First-principles data

Within GGA-PBE, As3 Ga2 In2 P1 [P3m1] (+3% biaxial strain in the (10-10) plane, other dimensions held) is found to have an energy relative to the unstrained structure of 18.49 meV per atom and a mean in-plane normal stress in the tension-positive convention of 3.549 GPa.
Within PBE0@PBE, Mg1 O1 [P6_3mc] is found to have a calculated band gap of 5.78 eV. Experiment gives Mg1 O1 (rock-salt, Fm-3m) a band gap of 7.8 eV (approximate).
As1 Br1 K2 Li2 [R3m] (at 2 GPa) was studied in GGA-PBEsol, where its unit cell dimension a equals 4.908 Å, its c-axis length equals 25.11 Å, its theoretical density equals 2.348 g/cm³, its mean nearest-neighbour distance equals 2.804 Å, its shortest Br–neighbor distance in the first coordination shell equals 3.053 Å and its longest Br–neighbour distance in the first coordination sphere equals 3.188 Å.
Within r2SCAN meta-GGA, lanarkite (Pb2SO5) (+2% biaxial strain in the (001) plane) is found to have a longest S–neighbour distance in the first coordination sphere of 1.489 Å and an out-of-plane strain normal to (001) of -1.491 %.
Sr2BiNbO6 [Amm2] was studied in GGA-PBE (remark: without LO-TO splitting), where its maximum zone-center phonon frequency (no LO-TO splitting) equals 816 cm⁻¹.
Within PET-OMAD-S (machine-learned potential), Hf1 Ni2 Si2 [I4/mmm] (+1% biaxial strain in the (001) plane) is found to have a cell volume per atom of 13.4 Å³/atom.
Within r2SCAN meta-GGA, Al2 La3 O9 Ti1 [Cmmm] (-0.8% biaxial strain in the (001) plane) is found to have a net magnetic moment μ of 0.06 Bohr magnetons per atom.
Within GFN1-xTB (tight binding), Mo1 Nb1 Se8 W2 [Pmm2] is found to have a cell volume per atom of 18.7 Å³/atom.